HSE06 on r²SCAN geometries run on low-density a-InGaZnO4 (ρ = 5.53 g/cm³), Zn atom (bonded to 4 O; 3.66 Å from the defect) at an O vacancy holding one H (charge +1; as H on metal; the missing O was bonded to 2 In and 1 Zn; nearest metals In at 1.9 Å, In at 2.0 Å, In at 3.2 Å, Zn at 3.4 Å and In at 3.4 Å) (remark: such values missed their lab check; a learned potential made the glass; includes a lasting rearrangement of the glass; the sign means little, as η is near 1) finished: ⁶⁷Zn quadrupole coupling constant (C_Q) = -11.0 MHz